r2SCAN gives HfB2O5 [P31] a net magnetization of 0.00 μB per atom.

r2SCAN predicts that ScRe2B4 [Immm, orthorhombic] has a net magnetization of 0.00 μB per atom.